Calculations on the reaction cyclo[C(CH)CHCHCHCH]* + O* → cyclo[C(C)CHCHCHCH]* + OH* on Ir(211) with rev-vdW-DF2 (remark: this method missed its lab check) yield an activation barrier from the separately adsorbed reactants of 1.39 eV. Calculations on the reaction Mo(CO)6 → Mo(CO)5* + CO on AlN(0001) with 0.75 ML NH₂ + 0.25 ML NH₃ on the surface Al atoms (in-plane cell area 1.00 nm²) with r2SCAN+rVV10 (remark: not checked against measurements; the polar slab has an unscreened field) yield a reaction energy (from the separated reactants to the adsorbed products) of 0.12 eV, a reaction energy (from the separated reactants to the separated products) of 0.31 eV and a desorption energy of the gaseous product of 0.19 eV. With a collision-limit estimate on ωB97M(2)//PBE0-D3(BJ), we obtain for the gas-phase reaction Ru(allyl)2(CO)2 → Ru(allyl)2(CO) + CO (remark: not checked against measurements) a log10 of an upper bound on the high-pressure rate constant in s⁻¹ (200 °C) of -0.1, a log10 of an upper bound on the high-pressure rate constant in s⁻¹ (300 °C) of 3.1 and a log10 of an upper bound on the high-pressure rate constant in s⁻¹ (400 °C) of 5.3. Calculations on Si dangling bond back-bonded to two Si and one O near the HfO₂/Si(001) interface (0.6 Å into the Si from interface 2, the lower (001) face of Si against HfO2, total charge 0, reaction: Si-H → bare Si + H in a nearby bond) with HSE06 (remark: one path at one site in one model; this method missed its lab check) yield a forward barrier of 2.67 eV, a reverse barrier of 0.51 eV and a reaction energy (final less initial state) of 2.16 eV. Calculations on the gas-phase DEA reaction ReOF₂ + e⁻ → ReF₂ + O⁻ with ωB97M-V//ωB97X-D3(BJ) (remark: not checked against measurements) yield a thermochemical threshold energy at 0 K of 5.31 eV. With ωB97X-D3(BJ), we obtain for the gas-phase protolysis Ni(acac)2 + HCl → Ni(acac)Cl + Hacac (Hacac: acetylacetone (enol), acac: acetylacetonate) a H-Cl distance (reacting bond in the second reactant) of 1.28 Å and a H-Cl Mayer bond order (reacting bond in the second reactant) of 0.99. Calculations on a free-standing 0.47 nm diameter [110] nanowire of TiAl (P4/mmm) (indices of the four-atom cell, 3 atoms per repeat, as Al2Ti, 300 K, current along the wire) with PBEsol on rescaled r2SCAN geometries (remark: not checked against measurements; the relaxation wasn't fully converged) yield a ballistic conductance (Fermi level shifted by -0.2 eV) of 2.88 G₀, a ballistic conductance (Fermi level shifted by -0.1 eV) of 2.89 G₀, a ballistic conductance (Fermi level shifted by +0.1 eV) of 3.53 G₀ and a ballistic conductance (Fermi level shifted by +0.2 eV) of 3.11 G₀. With RPBE on r2SCAN+rVV10 geometries, we obtain for Cs single atom + V_S(top) + V_S(bottom), same column, in free-standing 1H-WS₂ monolayer (remark: not checked against measurements) a barrier to pass through the sheet from where it lands of 11.20 eV. Calculations on an O atom (bonded to 2 In, 1 Ga and 1 Zn; to 3 In, 1 Ga and 1 Zn without the defect; 2.33 Å from the defect) at an O vacancy (charge +2; the missing O was bonded to 3 In and 1 Ga; nearest metals Ga at 2.1 Å, In at 2.3 Å, In at 2.4 Å, In at 2.5 Å and Zn at 3.1 Å) in InGaZnO₄ (amorphous) with r2SCAN (remark: such values missed their lab check; a learned potential made the glass; includes a lasting rearrangement of the glass) yield a quadrupole coupling C_Q of ¹⁷O of -1.75 MHz and a field-gradient asymmetry η of 0.85. Calculations on the gas-phase DEA reaction InH₂(NH₃) + e⁻ → InH(NH₃) + H⁻ with PBE0-D3(BJ)//ωB97X-D3(BJ) (remark: not checked against measurements) yield a thermochemical threshold energy at 0 K of 1.04 eV. With ωB97M-V//ωB97X-D3(BJ), we obtain for Cl loss from GaCl₂I⁺ to give GaClI⁺ in the gas phase (remark: not checked against measurements) a dissociation energy at 0 K of 1.96 eV. With LAK on r2SCAN geometries, we obtain for a Zn atom (neighbours O at 1.90, 1.95 and 1.96 Å; nearest metal Ga at 2.88 Å; 1.91 Å from the defect) at an O vacancy (charge +1; the missing O was bonded to 1 Ga and 3 Zn; nearest metals Ga at 1.8 Å, Zn at 1.9 Å, Zn at 2.4 Å, Zn at 2.4 Å and Zn at 3.3 Å) in amorphous oxide with a metal composition of In:Ga:Zn = 2:1:3 (remark: not checked against measurements; a learned potential made the glass; it may ionize in a larger cell; the isotropic part lacks core polarization; this form is never the stable one in HSE06) an isotropic ⁶⁷Zn hyperfine coupling of 122 MHz, a principal ⁶⁷Zn hyperfine value (smallest in size) of 113 MHz, a principal ⁶⁷Zn hyperfine value (middle in size) of 113 MHz and a principal ⁶⁷Zn hyperfine value (largest in size) of 140 MHz. With ωB97M-V//ωB97X-D3(BJ), we obtain for gaseous PtBr2(CO)2 (name: dibromodicarbonylplatinum) a Br 4p share of the orbital emptied by vertical ionization of 89 %, a Pt 5d share of the orbital emptied by vertical ionization of 10 % and a root-mean-square radius of the orbital emptied by vertical ionization of 2.1 Å. Calculations on the surface reaction SiH₃N(C(CH₃)(NCH₃))(CH₃)(ads) → Me-amd(ads) + SiH₃(ads) on Ru(0001) (Me-amd: N,N'-dimethylacetamidinate) with harmonic transition-state theory on RPBE//rev-vdW-DF2 (remark: it probably has a faster way to split; only an estimate, as no saddle converged; a reactant or product has no intact minimum) yield a log10 of the backward rate constant in s⁻¹ (300 °C, per site at unit coverages) of 2.9. With r2SCAN+rVV10, we obtain for the reaction Si-H* + Hf(NMe2)4 → Si-Hf(NMe2)3* + HNMe2 (ligand exchange on a hydrogen-ended surface) on H-terminated Si₀.₅Ge₀.₅(100)-(2×1) with one H per dimer atom (in-plane supercell area 1.22 nm²) (remark: one random arrangement of the alloy) a H-N distance at the transition state (a bond that the reaction forms) of 1.32 Å, a Hf-Si distance at the transition state (a bond that the reaction forms) of 4.42 Å, a Si-H distance at the transition state (a bond that the reaction breaks) of 1.82 Å, a Hf-N distance at the transition state (a bond that the reaction breaks) of 2.15 Å and a lower bound on the transition state's imaginary frequency of 909 cm-1. Calculations on Cu (Fm-3m) (uniaxial strain ⊥ (110), zero transverse strain) with r2SCAN yield a true tensile stress (at 1.2% tensile strain) of 2.96 GPa, a true tensile stress (at 3% tensile strain) of 6.74 GPa, a true tensile stress (at 6% tensile strain) of 11.5 GPa, a true tensile stress (at 9% tensile strain) of 15.0 GPa and a true tensile stress (at 12% tensile strain) of 17.4 GPa.